First-principles data

Crystal  Symmetry  Functional  Remark  Energy of mixing ΔE_mix (reference states: Ti₄Al₃ and Ti₄Ga₃, both in space group P6/mmm) [meV/atom]
monoclinic ordered Ti₄Al₁.₅Ga₁.₅  C2/m, #12  vdW-DF2  doubtful: it includes the strain energy of another functional's geometry  -9.361